1. α-cristobalite-like CO2, P = 4 GPa: PBEsol calculated Eg^dir 6.650 eV
2. GeSiO4 [Cmmm]: PBE0@PBE calculated band-gap energy 5.89 eV